- amorphous TiO₂ with 4.1×10¹⁴ OH/cm², reaction O-H* + Hf(MeCp)2Me(OMe) → O-Hf(MeCp)2(OMe)* + CH4 (Hf(MeCp)2Me(OMe) = methoxo(methyl)bis(methylcyclopentadienyl)hafnium), cell footprint 1.46 nm²: HSE06-D3(BJ)//r2SCAN+rVV10 (remark: r2SCAN+rVV10 missed its lab check on barriers; one patch of a glass that a learned potential made) activation barrier from the adsorbed state 0.47 eV, transition-state energy relative to the separated reactants -1.32 eV
- amorphous SiO₂ with a surface OH concentration of 4.1 × 10¹⁴ cm⁻², etch step (*O)2SiF2 + PF5(g) → (*O)SiF3 + *OPF4 (PF5 breaking the Si-O back bond; once the site has reacted with 1 HF), at the Si atom initially bonded to two F (1.57, 1.58 Å) and two O (1.59, 1.61 Å), 1.59 Å bond cleaved, 1.45 nm² surface cell: r2SCAN+rVV10 (remark: one patch of a glass that a learned potential made; one site of one small amorphous model; the surface is metastable, as it has a lower form; charges from the smooth valence density) transition-state Bader charge summed over all atoms of the incoming gas -0.12 e, sum of the Bader charges of the atoms from the gas phase (products adsorbed) -0.13 e
- a-InGaZnO (In:Ga:Zn = 1:2:1) with one O atom replaced by N, at an O site originally bonded to Ga at 1.84 Å, Zn at 1.88 Å, Ga at 1.88 Å, Fermi level at the conduction band minimum, against ½N2 and ½O2: HISS (remark: a learned potential made the glass; not checked against measurements, and a related check on crystals missed; one site in one model; may include the glass's own relaxation) E_form, charge state +1 5.13 eV, E_form, charge state -1 3.30 eV
- MgCl₂ (101̄4), reaction Mg(NMe3)2* + 2 Cl* → Mg vacancy + MgCl2(NMe3)2(g) at a top Mg atom (originally bonded to 5 Cl), simulation cell with a 1.56 nm² cross-section parallel to the surface: RPBE//r2SCAN+rVV10 (remark: not checked against measurements; a state may be metastable) etch product desorption energy 0.00 eV
- Al (aluminum) [Fm3̄m, No. 225], interstitial fluorine diffusion, at the highest-energy saddle point for 3D diffusion, F coordinated by 2 Al: r²SCAN lower local-mode energy ħω_⊥ of fluorine transverse to the path (frozen host) 20 meV, higher vibrational energy ħω of F perpendicular to the migration path (host atoms fixed) 62 meV
- CdHg₂ [I4/mmm, No. 139], after r2SCAN structural relaxation: r2SCAN+SOC + Boltzmann transport with a constant mean free path (remark: the same calculation in r2SCAN missed its lab check; the lattice has imaginary phonons at 295 K in one or more functionals; the mean Hall coefficient's sign depends on the scattering that is assumed) ordinary Hall coefficient for B ∥ a and ω_cτ ≪ 1 at 295 K (R_H < 0 for electrons) 1.21 ×10⁻¹⁰ m³/C, initial slope dρ_H/dB of the ordinary Hall resistivity at 295 K for B ∥ c (negative if electron-like) 0.471 ×10⁻¹⁰ m³/C, 295 K ordinary Hall coeff. (low field, avg. over directions, − for electrons, + for holes) 0.966 ×10⁻¹⁰ m³/C
- gas-phase ion-pair formation e⁻ + SnCl4(NCMe) → SnCl3(NCMe)⁺ + Cl⁻ + e⁻, NCMe: acetonitrile: PBE0-D3(BJ)//ωB97X-D3(BJ) (remark: not checked against measurements) thermochemical reaction threshold ΔE(0 K) 6.57 eV
- a-GaZnO (Ga:Zn = 1:2), O atom (bonded to 1 Ga and 2 Zn; 3.75 Å from the defect) at interstitial H (charge +1; as a hydroxyl; nearest metals Ga at 2.4 Å, Zn at 2.5 Å, Zn at 2.6 Å, Ga at 2.8 Å and Zn at 3.1 Å): HSE06 on r2SCAN geometries (remark: such values missed their lab check; a learned potential made the glass; the sign means little, as η is near 1) ¹⁷O quadrupolar coupling constant C_Q -5.07 MHz
- amorphous Si₃N₄ film surface with NH₂ and NH site densities of 4.3 and 4.3 nm⁻², respectively, methoxo(methyl)bis(methylcyclopentadienyl)hafnium adsorbed, cell footprint 1.16 nm²: r2SCAN+rVV10 (remark: not checked against measurements; one patch of a glass that a learned potential made; the slab has a lower form) molecular adsorption energy (negative if bound) -1.04 eV
- CoAl [Pm-3m], free-standing 0.85 nm diameter [110] nanowire, 20 atoms per repeat, as Al10Co10: r2SCAN on rescaled PBEsol geometries (remark: not checked against measurements) energy per atom relative to the bulk crystal at 0 K 0.937 eV per atom, excess energy per unit nominal surface area at 0 K 2.83 J m⁻²
- AsCu₃S₄ [P4̄3m, No. 215], after r2SCAN structural relaxation: LAK + Boltzmann transport with a constant relaxation time (remark: the same calculation in r2SCAN missed its lab check on Hall coefficients for a constant mean free path; the mean Hall coefficient's sign depends on the scattering that is assumed) weak-field ordinary Hall coefficient at 295 K -8.12 ×10⁻¹⁰ m³/C
- the reaction Ru(CH2CHCH2)2* + H* → Ru(CH2CHCH2)* + CH3CHCH2* on Ru(0001): optB88-vdW//rev-vdW-DF2 (remark: this method puts whole depositions too far uphill) ΔE_r (each adsorbed species calculated separately) 0.08 eV